Simulation summary

Crystal & Space group & System & Theory & Remark & Result \\
\hline
P42/nmc ZrO2(001) on Fm-3m LiF(100), fit 2 & - & - & r²SCAN+rVV10 with HSE06 band edges & - & valence offset (film less substrate) 1.86 eV; conduction offset (film less substrate) -4.30 eV \\
CuBS2(101) [I-42d]/MgTe2(100) [Pa-3] interface & - & - & r²SCAN+rVV10 & - & work of separation 0.745 J/m²; shortest distance across 2.45 Å; interface dipole 0.266 eV \\
fergusonite LuNbO4 & C2/c & (010) surface & r2SCAN & - & surface energy 0.81 J/m2 \\
KAs(001) [P212121]/SrS(100) [Fm-3m] interface & - & - & r²SCAN+rVV10 & - & work of separation 0.302 J/m²; shortest distance across 2.99 Å; interface dipole -0.534 eV \\
MoTe2(001) [P21/m] deposited on AlGaN2(010) [Pmc21] [wurtzite (10-10)] & - & - & r²SCAN+rVV10 with HSE06 band edges & this method failed a lab check: a barrier's change between two metals on one substrate & electron barrier 2.41 eV; hole barrier 1.98 eV \\
HfO2(110) [Fm-3m]/HoNiSb(110) [F-43m] stack & - & - & r²SCAN+rVV10 with HSE06 band edges & 4f levels left out & valence offset (film less substrate) -4.22 eV; conduction offset (film less substrate) 0.797 eV \\
In(001) [I4/mmm]/MoSi2(110) [I4/mmm] interface, lattice match 4 & - & - & r²SCAN+rVV10 & - & work of separation 1.68 J/m²; shortest distance across 2.74 Å; contact potential -0.0806 eV \\
Cr(110)/rock salt-type LiCl(110) interface & - & - & r²SCAN+rVV10 with HSE06 band edges & - & electron barrier 2.85 eV \\
SrNi5P2 & Immm & compare: mixture & LDA against the same mixture relaxed again & - & energy in LDA above the mixture of its competing phases 6 meV per atom \\
Pt(111) [Fm-3m]/SrBi2O4(100) [C2/m] interface & - & - & r²SCAN+rVV10 & this method failed a lab check: work of separation & work of separation 1.04 J/m² \\
PtSb(10-10) [P63/mmc]/La2O3(110) [Ia-3] interface & - & - & r²SCAN+rVV10 & this method failed a lab check: work of separation & work of separation 1.11 J/m² \\
LaGaO3(001) [Pnma]/Gd2O3(110) [Ia-3] stack & - & - & r²SCAN+rVV10 with HSE06 band edges & 4f levels left out & valence offset (film less substrate) -0.358 eV; conduction offset (film less substrate) -0.246 eV \\
P-6m2 MoP(10-10) on P42/mnm CoF2(100), fit 4 & - & - & r²SCAN+rVV10 with HSE06 band edges & this method failed a lab check: a barrier's change between two metals on one substrate & electron barrier 3.25 eV; hole barrier 1.71 eV \\
Ag(111) on MgF2(100) (rutile structure) & - & - & r²SCAN+rVV10 & this method failed a lab check: a work of adhesion's change between two substrates & work of separation 0.330 J/m²; work of adhesion (at most twice the metal's surface energy) 0.335 J/m²; contact angle 137 degrees \\
Ge2Sb2Te5(0001) [P-3m1]/Cu2SiS3(010) [Cc] stack & - & - & r²SCAN+rVV10 with HSE06 band edges & - & valence offset (film less substrate) 0.476 eV; conduction offset (film less substrate) -1.70 eV \\
bilayer with TeO2 on top of InSe & - & - & HSE06 with r²SCAN's spin-orbit shift & - & calculated lower sheet's gap 2.39 eV; calculated upper sheet's gap 3.67 eV \\